Simulation summary

monoclinic Cs₂TlF₅ (space group C2/m) | r2SCAN | electron effective mass for density of states calculations 0.85 m₀ | Nc at 300 K 2e+19 per cm³ | energy difference between the first and second conduction bands 1.53 eV | valence-band hole effective mass 41 m₀ | hole DOS mass mdh 24 m₀ | NV (300 K) 2.9e+21 per cm³
RbSrMgBr5 (space group C2/c) | r²SCAN+rVV10 | electron effective mass for density of states calculations 0.37 m₀ | Nc at 300 K 5.8e+18 per cm³ | energy difference between the first and second conduction bands 1.12 eV | valence-band hole effective mass 11 m₀ | hole DOS mass mdh 7.1 m₀ | NV (300 K) 4.7e+20 per cm³
SrZnOTe (space group P212121) | r2SCAN | electron effective mass for density of states calculations 0.24 m₀ | Nc at 300 K 2.9e+18 per cm³ | energy difference between the first and second conduction bands 0.78 eV | valence-band hole effective mass 1.7 m₀ | hole DOS mass mdh 2.0 m₀ | NV (300 K) 7.3e+19 per cm³
orthorhombic PaON (space group Pnma) | r2SCAN | electron effective mass for density of states calculations 5.9 m₀ | Nc at 300 K 3.6e+20 per cm³ | energy difference between the first and second conduction bands 0.00 eV | valence-band hole effective mass 1.4 m₀ | hole DOS mass mdh 2.7 m₀ | NV (300 K) 1.1e+20 per cm³
monoclinic C₄H₇NO₆ (space group P2₁/c) | r²SCAN+rVV10 | electron effective mass for density of states calculations 9.4 m₀ | Nc at 300 K 7.2e+20 per cm³ | energy difference between the first and second conduction bands 0.00 eV | valence-band hole effective mass 5.3 m₀ | hole DOS mass mdh 11 m₀ | NV (300 K) 9.2e+20 per cm³
triclinic BaCuCr₂O₈ (space group P-1) | r2SCAN | electron effective mass for density of states calculations 9.4 m₀ | Nc at 300 K 7.2e+20 per cm³ | energy offset of the next same-spin conduction band 0.99 eV | ΔE from CBM to opposite-spin CBM 1.03 eV | valence-band hole effective mass 4.5 m₀ | hole DOS mass mdh 4.1 m₀
monoclinic Bi₅Ru₂O₁₂ (space group C2/m) | r2SCAN | electron effective mass for density of states calculations 3.7 m₀ | Nc at 300 K 1.8e+20 per cm³ | energy offset of the next same-spin conduction band 0.11 eV | valence-band hole effective mass 2.4 m₀ | hole DOS mass mdh 4.9 m₀ | NV (300 K) 2.7e+20 per cm³
cubic Fr₂RbGdF₆ (space group Fm-3m) | r2SCAN | electron effective mass for density of states calculations 0.29 m₀ | Nc at 300 K 4e+18 per cm³ | energy offset of the next same-spin conduction band 0.42 eV | ΔE from CBM to opposite-spin CBM 0.05 eV | valence-band hole effective mass 8.0 m₀ | hole DOS mass mdh 26 m₀